Calculated properties

Crystal & Case & Method & Remark & Reaction energy (from the separated reactants to the adsorbed products) [eV] & Reaction energy (from the separated reactants to the separated products) [eV] \\
\hline
Si(100)-(2×1) surface with one OH and one H per dimer and all OH groups aligned on one side of the row & reaction O-[C3H9Si]* + MoCl5 → O-MoCl4* + [C3H9Si]Cl at a full inhibitor layer of (dimethylamino)trimethylsilane (bound by SiMe3(NMe2) + H* → SiC3H9* + C2H7N; 3.4 per nm²), less one molecule per cell,, supercell area of 1.18 nm² & HSE06-D3(BJ)//r²SCAN+rVV10 & not checked against measurements & -0.83 & -0.76 \\